Rb2AgBr7 (space group I4/mmm) by DFT-HSE06 -> ΔHf -0.87 eV per atom
SnZrVS6 (space group P3m1) by r2SCAN+rVV10 (remark: doubtful: it includes the strain energy of another functional's geometry) -> ΔHf -1.12 eV per atom